First-principles data

Formula	Symmetry	Functional	Calculated band gap Eg [eV]
Cd2PbI3Cl3	#146	hybrid DFT (HSE06)	2.26
SrKP	#189	hybrid DFT (HSE06)	1.49
Pb2RaF6	#71	hybrid DFT (HSE06)	5.76
thallium phosphide	#186	hybrid DFT (HSE06)	0.00
ordered K0.5Na0.5N3	#124	DFT-PBEsol	3.83
Nb2BeB2	P4/mbm	DFT (r2SCAN)	0.00
BiLiO2	#62	hybrid DFT (HSE06)	1.96
ZnCa2P2	#59	hybrid DFT (HSE06)	1.18
LiGe2BrCl2	#164	r2SCAN+D4	0.62
PdNa2Br4	#12	hybrid DFT (HSE06)	2.29
Hf2BiS	P-6m2	DFT (r2SCAN)	0.00
CrCsF7	#146	hybrid DFT (HSE06)	2.93
CuSr2LiH6	#225	hybrid DFT (HSE06)	1.56
GaRbSbH	#156	DD-RSH-CAM with spin-orbit coupling	1.47
TaO3CN	#12	hybrid DFT (HSE06)	3.27
Rb2TeI2Cl4	#12	DFT (r2SCAN)	2.04